Simulation summary

We ran r2SCAN meta-GGA on Ti2Nb3Mo2 (No. 12) and found that its electron occupation of the 3d subshell per titanium atom is 2.8, its titanium 3d band centre (filled states only, Fermi level at zero) is -1.38 eV, its electron occupation of the 4d subshell per niobium atom is 4.3, its niobium 4d band centre (filled states only, Fermi level at zero) is -1.82 eV, its electron occupation of the 4d subshell per molybdenum atom is 5.3 and its molybdenum 4d band centre (filled states only, Fermi level at zero) is -2.05 eV.

We ran r2SCAN meta-GGA on NiGaAm3S7 (P63) and found that its electron occupation of the 5f subshell per americium atom is 6.4, its normalized first moment of the occupied Am 5f projected density of states about the VBM is -0.83 eV, its electron occupation of the 3p subshell per sulfur atom is 4.6 and its normalized first moment of the occupied S 3p projected density of states about the VBM is -2.79 eV.